Calculated properties

N12 gives KBaSb (space group P-62m, No. 189) an orientationally averaged effective hole mass (harmonic average) of 0.184 m₀, a G_Hill of 11.94 GPa, a Hill-averaged Young's modulus of 30.14 GPa, an elastic stiffness coefficient c11 of 34.82 GPa and an elastic stiffness coefficient c12 of 14.56 GPa.